[LDA] Sr2NbN3 (C2/c), Ir substituting for Nb, 1 in 4 (remark: doubtful): calculated widest gap near the Fermi level = 0.607 eV
[HSE06] Na6P2SbSe7 (Cm), middle pair: calculated widest gap near the Fermi level = 0.772 eV, calculated gap between filled and empty levels = 0.772 eV, net spin moment of the cell = 2 μB, largest spin moment on one atom = 0.303 μB
[r2SCAN+rVV10] CaAl2S2Se2 (Cccm, no. 66), neutral antisite sulfur on the selenium sublattice, 56-atom cell: calculated widest gap near the Fermi level = 3.676 eV, calculated gap between filled and empty levels = 3.676 eV
[HSE06] MgLu2TiO6 (magnesium lutetium titanium oxide) (P2_1/c, no. 14): calculated widest gap near the Fermi level = 5.092 eV, calculated gap between filled and empty levels = 5.092 eV
[HISS] KSrBrI2 (Cmcm, no. 63), neutral antisite potassium on the strontium sublattice, 30-atom cell: calculated widest gap near the Fermi level = 4.594 eV, net spin moment of the cell = 1 μB, largest spin moment on one atom = 0.201 μB
[RS-DDH] Li2MnTeO6 (C2, no. 5), neutral vacancy on the lithium sublattice (6-fold site), 30-atom cell: calculated widest gap near the Fermi level = 2.859 eV, calculated gap between filled and empty levels = 0.000 eV, net spin moment of the cell = 8 μB, largest spin moment on one atom = 2.925 μB
[AM05] Y2MnSe4 (yttrium manganese selenide) (I4_1/amd, no. 141): calculated widest gap near the Fermi level = 0.698 eV, calculated gap between filled and empty levels = 0.698 eV
[mBJ] Ga2Al3N4P (I-4m2, no. 119), arsenic at the nitrogen position (next to 4 Al), 12.5% As: calculated widest gap near the Fermi level = 0.464 eV, calculated gap between filled and empty levels = 0.464 eV
[HSE06] Ga6AlP4As3 (Imm2, no. 44), neutral antisite arsenic on the gallium sublattice (site 2 of 6), 28-atom cell: calculated widest gap near the Fermi level = 0.439 eV, calculated gap between filled and empty levels = 0.000 eV
[PBEsol] c-Zr3N4 (I-43d): calculated widest gap near the Fermi level = 0.755 eV, calculated gap between filled and empty levels = 0.755 eV [lab value: band gap = 1.6 eV (cubic (c-Zr3N4))]
[r2SCAN+D3(BJ)-ATM] Ca2ZrSnN4 (calcium zirconium tin nitride) (P2/m, no. 10), neutral native calcium interstitial, 32-atom cell: calculated widest gap near the Fermi level = 1.583 eV, calculated gap between filled and empty levels = 0.000 eV
[PBEsol] double perovskite Sr2AlTaO6, platinum at the tantalum position, 1 in 4: calculated widest gap near the Fermi level = 2.511 eV, calculated gap between filled and empty levels = 0.000 eV